DFT results

SevenNet-0 (machine-learned potential) run on Ga3NPAs [Imm2] finished: energy of formation = -0.2 eV/atom
vdW-DF2 run on monoclinic MgHf5N6 [C2/m, no. 12] (remark: doubtful: it includes the strain energy of another functional's geometry) finished: energy of formation = -1.8 eV/atom
hybrid DFT (HSE06) run on hexagonal Zr3NiCu2Al3 [P-62m, no. 189] (remark: doubtful: it includes the strain energy of another functional's geometry) finished: energy of formation = -0.6 eV/atom
SevenNet-l3i5 (machine-learned potential) run on monoclinic Ca2PtAu [P21/m, no. 11] finished: energy of formation = -0.9 eV/atom
DFT (r2SCAN) run on rhombohedral AgInSeTe [R3m, no. 160] finished: energy of formation = -0.3 eV/atom
OFR2 run on Bi2Ge3O9 [P63/m] (remark: doubtful: it includes the strain energy of another functional's geometry) finished: energy of formation = -1.5 eV/atom
DFT (r2SCAN) run on tetragonal VMoTaO6 [P-421m, no. 113] finished: energy of formation = -2.6 eV/atom
DFT (r2SCAN) run on tetragonal Y3RuAu2 [P4/mmm, no. 123] finished: energy of formation = -0.8 eV/atom
DFT-LDA run on monoclinic In2Al2PSb3 [Cm, no. 8] (remark: doubtful: it includes the strain energy of another functional's geometry) finished: energy of formation = -0.2 eV/atom
DFT (r2SCAN) run on Y8C3N [R-3m] finished: energy of formation = -0.7 eV/atom
SCAN+rVV10 run on Sc4ZrAg5 [P4/mmm] (remark: doubtful: it includes the strain energy of another functional's geometry) finished: energy of formation = -0.3 eV/atom
DFT (r2SCAN) run on Pd8Ga6SnGe [R3] finished: energy of formation = -0.6 eV/atom
hybrid DFT (HSE06) run on Co11Si5 [Pm-3m] (remark: doubtful: it includes the strain energy of another functional's geometry) finished: energy of formation = -0.3 eV/atom
SOGGA run on tetragonal La8Ag6CuAu [I4/mmm, no. 139] (remark: doubtful: it includes the strain energy of another functional's geometry) finished: energy of formation = -0.2 eV/atom
DFT-LDA run on monoclinic Mg2BN2Br [C2/c, no. 15] finished: energy of formation = -1.3 eV/atom
RPA@r2SCAN run on monoclinic V3Cr3W2 [C2, no. 5] finished: energy of formation = 0.0 eV/atom
PET-OMat-S (machine-learned potential) run on triclinic In5SnSb2AsTe [P1, no. 1] finished: energy of formation = -0.1 eV/atom
AM05 run on tetragonal In2AlTe4 [I-42m, no. 121] (remark: doubtful: it relaxed to a cell whose proportions differ from the given one's by over 8%) finished: energy of formation = -0.3 eV/atom
vdW-DF-C09 run on TiZn3 [P63/mmc] finished: energy of formation = -0.2 eV/atom
PET-OMAD-S (machine-learned potential) run on tetragonal HfNb2Si2 [P4/mbm, no. 127] finished: energy of formation = -0.8 eV/atom
DFT (r2SCAN) run on monoclinic MnFe2CoNi6 [P21/m, no. 11] finished: energy of formation = -0.1 eV/atom
DFT (r2SCAN) run on monoclinic Ni8Cu3 [C2/m, no. 12] (remark: doubtful: it includes the strain energy of another functional's geometry) finished: energy of formation = 0.0 eV/atom
DFT (r2SCAN) run on triclinic Tl8S2TeSe [P-1, no. 2] finished: energy of formation = -0.4 eV/atom
DFT (PBEsol) run on tetragonal Y2Sc2Cu4O4Te3Se [I4mm, no. 107] finished: energy of formation = -1.8 eV/atom